Formula & Space group & Method & Calculated band-gap energy (incl. SOC) [eV] \\
\hline
AgPtSr & P2$_{1}$/c, no. 14 & DFT (r2SCAN) & 0.00 \\
In$_{3}$HgK & I4mm, no. 107 & DFT (r2SCAN) & 0.00 \\